First-principles data

Within HSE06 ΔSCF on r2SCAN+rVV10 geometries, a surface O atom (bonded to H and Si, and to Co of the adsorbate; donating an H bond to O; 0.3 Å below the adsorbate-free surface's top heavy atom) beside the adsorbed product of the step Co(CO)3(NO) → Co(CO)2(NO)* + CO on α-cristobalite SiO2(101) with 4.9 single silanols per nm² (coverage 0.61 per nm²) (remark: its lab check passed, but had no case like this; the product may have lower forms) is found to have an O 1s binding energy (referenced to the vacuum level of the adsorbate-free surface, calibrated to one measured line) of 539.06 eV and an O 1s core-level shift with respect to the substrate line of 1.11 eV. NF3 on H-terminated Si(110), all top-layer Si dangling bonds capped by H (coverage 0.80 per nm², reacted: split into NHF2 (with H from the surface, unbound) and F (on Si), 1 F-N bond opened) was studied in r2SCAN+rVV10 (remark: not checked against measurements; other products may be lower), where its energy change on reactive adsorption of the gas-phase molecule (negative if exothermic) equals -3.30 eV. An In atom (neighbours O at 2.06, 2.08, 2.10, 2.15 and 2.26 Å; nearest metal Zn at 3.05 Å; 2.67 Å from the defect) at interstitial H (charge +1; as a hydroxyl; nearest metals Zn at 2.5 Å, In at 2.6 Å, In at 2.7 Å, Zn at 2.9 Å and In at 3.1 Å) in amorphous In-Ga-Zn oxide (In:Ga:Zn = 2:1:2) was studied in r²SCAN (remark: such values missed their lab check, which had only other elements; a learned potential made the glass), where its ¹¹⁵In C_Q equals 186 MHz and its quadrupolar asymmetry equals 0.78. Within rev-vdW-DF2, Mo(PF3)6 on Si-terminated tetragonal MoSi2(112) with 19.4 preadsorbed Mo atoms per nm² (supercell area of 1.65 nm²) (remark: this method missed its lab check on clean surfaces; it binds differently on the clean surface) is found to have a ΔE_ads relative to the clean surface (positive = weaker adsorption) of -0.25 eV. Within r²SCAN, vacancy-assisted Nb migration in Ti2CN (I41/amd, No. 141) (ordered compound, not a random alloy, X_Ti–V_Ti pair (X = migrating atom)) (remark: not checked against measurements; activation energies built on it missed their lab check) is found to have a migration energy along [100] of 4.75 eV, an upper bound on the 3D migration barrier of 5.36 eV and an E_saddle,max (solute hops) − E_min (solute–vacancy pair) of 4.75 eV. Within LAK ΔSCF on r2SCAN geometries, a Zn atom (neighbours O at 1.87, 1.94, 2.09 and 2.10 Å; nearest metal Zn at 2.85 Å; 2.52 Å from the defect) at interstitial H (charge +1; as a hydroxyl; nearest metals Ga at 2.3 Å, Zn at 2.4 Å, Zn at 2.5 Å, Zn at 2.5 Å and Ga at 2.9 Å) in low-density a-InGaZnO4 model with ρ = 5.53 g·cm⁻³ (remark: not checked against measurements; a learned potential made the glass; without the cell's charged background, about 0.2 eV higher per unit of positive charge) is found to have a Zn 2p binding energy relative to the average for zinc in the defect-free film of 0.41 eV. Within RPBE on r2SCAN geometries, Sb_Ti substitutional defect in amorphous Ti47N33O20 (average over sites) (remark: not checked against measurements; a learned potential made the glass) is found to have an energy of substitution with Sb and Ti chemical potentials taken from the bulk elements of 5.46 eV. The reaction Ga(C2H5)3(g) + H* → Ga(C2H5)2* + C2H6(g) (exchange with a surface group; the molecule's C atom bonds to the surface group's H atom, and the rest of the molecule stays on the surface) at a surface P atom on H:In0.5Ga0.5P(001)-2×2 (1 H/dimer, cell area 1.28 nm²) was studied in r2SCAN+rVV10 (remark: not checked against measurements; one random arrangement of the alloy), where its adsorption energy of the reactant before it reacts (negative values mean binding) equals -1.32 eV, its overall reaction energy, from separated reactants to separated products equals -1.24 eV, its E(adsorbed products) − E(separated reactants), before desorption equals -1.59 eV and its desorption energy of the gas-phase product equals 0.35 eV.